Calculated properties

r2SCAN run on W diffusion along the coincidence interface of Ir(111) with Ti-terminated TiN(111), matched at 16:13 surface cells, rotated by 13.9°, TiN strained by 0.8% and 0.8% (remark: this method missed its lab check; an idealized interface) finished: energy penalty for substitutional occupancy by W relative to its most stable state there = 0.00 eV